Calculated properties

Compound & Space group & Case & Functional & Remark & ⁶⁹Ga isotropic hyperfine coupling [MHz] & b(⁶⁹Ga) (axial hf term, A∥ = a + 2b) [MHz] \\
\hline
wurtzite GaN & P63mc & K on Ga's site, charge +1, spin 3/2, about Cs symmetry, nucleus: Ga with 4 N at 1.92 to 1.96 Å, 1.96 Å from the atom with the most spin, mean of 2 alike & HSE06 & a state with opposed spins is lower; the ground state is unsure; the isotropic part lacks core polarization & -27.5 & 0.83 \\